First-principles data

r2SCAN predicts that a C dangling bond (backed by three C, a C on a Si site of the top layer) with added OH near the interface of SiO2 on the polar faces of 4H-SiC (model 4) (1.1 Å from the SiO2/4H-SiC(0001) Si-face interface (interface 1), on the 4H-SiC side) (remark: one site in one model; the site was built around H, so may be tight; a lower structure may be missing; not checked against measurements) has a passivation reaction energy (negative if exothermic) exchanging atoms with O2 molecules and H2 molecules (Fermi level at mid-gap of 4H-SiC) of -3.31 eV and a passivation reaction energy (negative if exothermic) from H2O, releasing 1/2 H2 (Fermi level at mid-gap of 4H-SiC) of -0.83 eV.
HISS predicts that a Si dangling bond (backed by three O) with added OH near the interface of nitrided SiO2 on Si(001) (5.9 Å from interface 1 on the amorphous SiO2 side) (remark: one site in one model; the site was built around H, so may be tight; a lower structure may be missing; not checked against measurements) has a passivation reaction energy (negative if exothermic) exchanging atoms with O2 molecules and H2 molecules (Fermi level at mid-gap of Si) of -5.46 eV and an energy of the passivation reaction consuming H2O and liberating 1/2 H2, for a Fermi level in the middle of the Si gap (negative values exothermic) of -2.71 eV.
r2SCAN predicts that a Si dangling bond (backed by two N and one O) with added OH near the interface of Si2N2O on Si(001) (3.5 Å into the amorphous Si2N2O from interface 1) (remark: one site in one model; the site was built around H, so may be tight; a lower structure may be missing; not checked against measurements) has a passivation reaction energy (negative if exothermic) exchanging atoms with O2 molecules and H2 molecules (Fermi level at mid-gap of Si) of -5.14 eV and an energy of the passivation reaction consuming H2O and liberating 1/2 H2, for a Fermi level in the middle of the Si gap (negative values exothermic) of -2.66 eV.